Computed values

Compound; Space group; Case; Method; Remark; Result
reaction MeCpH* → (MeCp)* + H* on Sc/Si-terminated ScSi(010) (axes c < a < b); -; MeCpH: 1-methylcyclopentadiene; harmonic transition-state theory on RPBE//rev-vdW-DF2; -; "log₁₀ of the forward rate constant k_f (s⁻¹) at 200 °C 11.3; log₁₀ of the forward rate constant k_f (s⁻¹) at 300 °C 11.7; log₁₀ of the forward rate constant k_f (s⁻¹) at 400 °C 11.9; log10 of the reverse rate constant in s⁻¹ at 300 °C, per site at unit coverages 0.8; log10 of the reactive uptake coefficient per gas-surface collision at T = 300 °C -4.4"
rutile TiO2; -; (100) film at +3% biaxial strain, space group Pnn2; DD-PBE0 on r2SCAN+rVV10 geometries; not checked against measurements; calculated E_gap 3.1 eV
aqueous [Si(C2O4)(OH)4]²⁻; -; "octahedral, singlet, ligand bound by 2 carboxyl O; ligand, in any protonation state: oxalate"; B3LYP-D4/C-PCM with 12 explicit outer waters; -; "average Si–O(carboxyl) bond length 1.920 Å; average Si–OH bond length 1.745 Å; H-bond count with outer waters (solute as donor) 2; number of H-bonds accepted from outer-shell waters 9"
aqueous half-reaction [MoO2F4]²⁻ + H⁺ + e⁻ ⇌ [MoOF4(OH)]²⁻; -; -; LC-ωPBE-D3(BJ)/SMD//B3LYP-D4 with no outer waters; "the same calculation in ωB97M-V/SMD missed its lab check; the method's mean absolute error on like measurements is 0.44 V"; standard potential E° vs. SHE 0.43 V
gaseous 4-MeOC6H4NH2; -; name: 4-methoxyaniline; ωB97X-D3(BJ); -; "NH2 group charge (Hirshfeld) 0.03 e; minimum Hirshfeld atomic charge among C atoms with no attached H 0.02 e; highest Hirshfeld atomic charge of any C without C–H bonds 0.05 e; least positive Hirshfeld partial charge among the CH groups -0.02 e; most positive Hirshfeld fragment charge of any CH unit -0.01 e; O Hirshfeld charge -0.15 e"
α-Al2O3; R-3c; vacancy of Al next to a vacancy of O, charge -1, atom: Al with 6 O at 1.83 to 1.98 Å, 2.4 Å from the defect; HSE06 ΔSCF on r2SCAN geometries; such values missed their lab check, which had only other elements; Al 2p core-electron binding energy shift (ΔCEBE) relative to the pristine lattice -1.13 eV
wurtzite BeO with Zn on 16.7% of the cation sites; -; stress-free, one quasi-random Be40Zn8O48 cell; DFT-LDA; not checked against measurements; "lattice parameter a 2.755 Å; c lattice parameter 4.472 Å"
gas-phase electron-impact dissociative ionization GaBr2 + e⁻ → Br⁺ + GaBr + 2e⁻; -; -; ωB97M-V//ωB97X-D3(BJ); not checked against measurements; 0 K thermochemical limit for the reaction 13.14 eV
surface dissociation step CH3C(CH2)NC(CH3)N* + * → CH3C(CH)NC(CH3)N* + H* on Al/Ni-terminated NiAl(110); -; -; rev-vdW-DF2; -; "C-H bond length in the transition state (breaking bond) 1.62 Å; ν‡ (magnitude of the imaginary frequency, fixed slab) 840 1/cm; transition-state net Bader charge of the adsorbate -2.00 e; change in forward activation energy on including zero-point energy -0.14 eV"
the reaction CHNH2* → NH2* + CH* on Si-terminated hexagonal MoSi2(10-11); -; -; RPBE//rev-vdW-DF2; not checked against measurements; ΔE of reaction with adsorbates at infinite separation -1.02 eV
SiH2Cl2 on clean C54-TiSi2(001); -; coverage 0.64 per nm², reacted: split into SiH2 (on Si and Ti) and 2 × Cl (on Ti), 2 Si-Cl bonds opened; r2SCAN+rVV10; "not checked against measurements; the thin slab distorts; the surface is metastable, as it has a lower form; other products may be lower"; reactive adsorption energy E_ads vs. gas-phase adsorbate (more negative = stronger binding) -3.29 eV
the reaction cyclo[BBB]* → BBB* on Ir(111); -; -; harmonic transition-state theory on RPBE//rev-vdW-DF2; "no saddle, as the path falls straight to the products; a reactant or product has no intact minimum"; decadic logarithm of the backward rate coefficient in s⁻¹ at 300 °C 3.4
BN(C(CH3)(NCH3))(CH3)* → Me-amd* + B* on Ru(10-11); -; Me-amd: N,N'-dimethylacetamidinate; RPBE//rev-vdW-DF2; -; activation barrier relative to the adsorbed reactant 1.39 eV
bulk solid MgCl2; R-3m; etch reaction MgCl2(s) + 2 CF3COOH(g) → Mg(CF3COO)2(g) + 2 HCl(g); RPBE//r2SCAN+rVV10; only r2SCAN+rVV10 has a lab check's verdict; net reaction energy per atom removed 1.19 eV
*HCOOH + *Cl → *HCOO + *HCl on W(110); -; -; rev-vdW-DF2; not checked against measurements; ΔE of reaction with adsorbates at infinite separation 1.28 eV
hydrolysis of the Si–N bond in the SiCN cluster model Si(NH2)3-N(CH3)2 by H2O in aqueous solution; -; associative mechanism, in pure water, 3 extra water molecules treated explicitly; ωB97M-V/SMD//B3LYP-D4; "this method missed its lab check; ωB97M-V's Si-N barriers are far below those from measured etch rates"; "effective activation Gibbs energy at 25 °C (maximum rise above the lowest preceding minimum, reactants included) 52.5 kJ mol⁻¹; log10 of the Eyring rate constant per bond (s⁻¹) in pure water at 25 °C 3.6"
Ti at the Σ3 (111)[1-10] symmetric tilt grain boundary (coherent twin) in fcc Rh; -; substituting for Rh, 5.33 solute atoms per nm²; PBEsol + Landauer transport; "the same calculation in r2SCAN missed its lab check on pure metals' clean boundaries; may not be converged"; "ΔRA relative to the clean boundary 0.23 fΩ m²; resistance-area product 0.308 fΩ m²; mean electron reflectivity 40.4 %; specific Landauer conductance (per unit area) 1.311 ×10¹⁵ S/m²"
V_O defect in the interface region of a-HfO2 on a-In2O3; -; 6.5 Å into the amorphous In2O3 from interface 1, total charge +2, reaction: H in the O vacancy + H on a nearby anion → the vacancy + H2; r2SCAN + transition-state theory with a kT/h prefactor; "one path at one site in one model; the products have a lower arrangement; not checked against measurements"; "base-10 logarithm of the reverse rate constant (s⁻¹) including zero-point energy at 125 °C 7.5; base-10 logarithm of the reverse rate constant (s⁻¹) including zero-point energy at 400 °C 9.9"
bare Si(001)-(2×1) surface, biaxial strain +3.0%; -; reaction P (adatom) + Si (top layer) → P (top layer) + Si (adatom) (incorporation of an adatom), surface supercell of 2.51 nm²; r2SCAN+rVV10; "not checked against measurements; a bare dimer is flat rather than buckled in some state; its electronic state is in doubt; on this stretched face a flat dimer may be lower"; incorporation energy (negative if favorable) -0.31 eV
non-crystalline In–Ga–Zn oxide with [In]:[Ga]:[Zn] = 2:1:1; -; Zn atom (bonded to 5 O at 2.00 to 2.27 Å), pristine structure from quench run 2; r2SCAN with semicore states; "such values missed their lab check; a learned potential made the glass"; ⁶⁷Zn NQCC (C_Q) -21.3 MHz
gas-phase dissociative electron attachment e⁻ + SiMeBr2 → SiMeBr + Br⁻; -; -; B2GP-PLYP-D3(BJ)//ωB97X-D3(BJ); not checked against measurements; 0 K thermochemical limit for the reaction -0.54 eV
amorphous SiO2 with 4.1 OH per nm²; -; "bis(acetylacetonato)dicarbonylruthenium adsorbed on a full inhibitor layer of acetic acid (bound by AcOH + OH* → C2H3O2* + H2O; 3.4 per nm²), less one molecule per cell,, 1.45 nm² cell"; HSE06-D3(BJ)//r2SCAN+rVV10; "not checked against measurements; one patch of a glass that a learned potential made; the slab has a lower form"; energy of molecular adsorption, with negative values meaning bound -1.07 eV
reaction Co(CH2CHCH)* → Co* + CH2CHCH* on Al/Co-terminated CoAl(110); -; -; rev-vdW-DF2; "this method missed its lab check; the program warned about an electronic state"; activation barrier relative to the adsorbed reactant 0.32 eV
water-induced splitting of the Si–N linkage of Si(NH2)2F-NHSiH3 (a molecular model of silicon nitride) in aqueous media; -; associative mechanism, in pure water, 3 extra water molecules treated explicitly; ωB97M-V/SMD//B3LYP-D4; this method missed its lab check; "electronic energy of INT3 (adduct) relative to the separated reactants -35.3 kJ mol⁻¹; electronic energy of the fourth transition state (hydrogen transfer) relative to the isolated reactants -31.9 kJ mol⁻¹; IM4 adduct electronic energy relative to the sum of the isolated reactant energies -51.3 kJ mol⁻¹; electronic energy of the product complex relative to the isolated reactants -122.5 kJ mol⁻¹"